compound  space group  functional  remark  enthalpy of formation [eV per atom]
GaB₂P₂Sb  P3m1  HSE  -  0.0
VSe₂  P6₃mc  BEEF-vdW  -  -0.7
W2SiGe  Pmmm  vdW-DF-cx  doubtful: it includes the strain energy of another functional's geometry  0.3
PtHfS₂Se₂  P3m1  rVV10  -  -0.9